Simulation summary

compound; space group; method; highest long-lived on-site d-electron moment in the paramagnetic (PM) phase [μB]; highest instantaneous on-site magnetic moment of the d electrons [μB]; QP mass enhancement
Ti3Pd4In2; P-3m1; PBEsol+DMFT; 0.378; 1.694; 1.288